[DFT-PBE] InAlSe3 (space group R32): B_0 = 64 GPa
[PET-OMat-S (machine-learned potential)] Ga2B2Sb3P (space group Fmm2, no. 42): B_0 = 73 GPa
[DFT-PBEsol] CdSc3C (space group Pm-3m, no. 221): B_0 = 99 GPa
[PET-OMat-S+D3(BJ) (machine-learned potential)] GaIn2Sc6N9 (space group P-31m, no. 162): B_0 = 198 GPa
[DFT-PBEsol] Fe4CoNi3 (space group Cmmm): B_0 = 199 GPa
[MACE-MPA-0 (machine-learned potential)] Al2GaInO6 (space group R3, no. 146): B_0 = 195 GPa
[PBE+D3(BJ)] Al3Ga3AsP2Sb3 (space group P31m, no. 157): B_0 = 64 GPa
[MACE-MPA-0+D3(BJ) (machine-learned potential)] Al3ScO6 (space group R3, no. 146): B_0 = 212 GPa
[r²SCAN+D3(BJ)] Te5Se (space group C2, no. 5): B_0 = 22 GPa
[SevenNet-l3i5 (machine-learned potential)] phenacite-type Ge3N4: B_0 = 166 GPa [experiment: bulk modulus 218 GPa (β)]
[PET-MAD-S 1.6+D3(BJ) (machine-learned potential)] BiSbSeSTe (space group P2/m, no. 10): B_0 = 34 GPa
[DFT-PBEsol] GaAlIn2O6 (space group R3, no. 146): B_0 = 179 GPa
[DFT-PBEsol] La2Cl3Br3 (space group Pm, no. 6): B_0 = 34 GPa
[MACE-MPA-0+D3(BJ) (machine-learned potential)] SnSiC2 (space group P3m1, no. 156): B_0 = 175 GPa
[MACE-MPA-0 (machine-learned potential)] Zn4SSeTe2 (space group Pmm2): B_0 = 51 GPa
[DFT-PBE] InAlSc4N6 (space group Cmmm, no. 65): B_0 = 193 GPa
[PET-MAD-S 1.6 (machine-learned potential)] Sb4SeTe5 (space group C2/m): B_0 = 23 GPa
[PET-MAD-S 1.6 (machine-learned potential)] GaIn3N3As (space group Pm, no. 6): B_0 = 109 GPa
[PET-OMat-S+D3(BJ) (machine-learned potential)] Mg3Zn3Te2Se4 (space group Cm): B_0 = 50 GPa
[SevenNet-0 (machine-learned potential)] V2CrTiO8 (space group C2/m, no. 12): B_0 = 81 GPa
[DFT-PBEsol] Pb5Se4Te (space group R-3m): B_0 = 52 GPa
[PET-MAD-S 1.6 (machine-learned potential)] Sn4Cu (space group Ccce, no. 68) (remark: doubtful): B_0 = 58 GPa
[PET-MAD-S 1.6 (machine-learned potential)] wurtzite AlAs (space group P6_3mc, no. 186): B_0 = 69 GPa [experiment: AlAs (zincblende, F-43m): bulk modulus 77.9 GPa]
[SevenNet-0 (machine-learned potential)] Hg3ZnCd6Se2Te8 (space group C2, no. 5): B_0 = 36 GPa
[SevenNet-0 (machine-learned potential)] La2BC3 (space group Amm2, no. 38): B_0 = 88 GPa
[rigid-ion Morse (force field)] Ba3SrSn4O12 (space group P-42m) (remark: doubtful): B_0 = 154 GPa
[DFT-PBEsol] GaInO3 (space group R3c, no. 161): B_0 = 175 GPa
[DFT-PBEsol] YLuO3 (space group Cm, no. 8): B_0 = 138 GPa
[DFT-PBEsol] AlIn2ScN4 (space group Cm, no. 8): B_0 = 150 GPa
[PET-OMAD-S (machine-learned potential)] Hf3CN2 (space group P6_322, no. 182): B_0 = 228 GPa
[PET-MAD-S 1.6 (machine-learned potential)] Al2GaIn5Sb8 (space group Imm2, no. 44): B_0 = 45 GPa
[PET-OMat-S (machine-learned potential)] RuCoNiAl (space group F-43m): B_0 = 188 GPa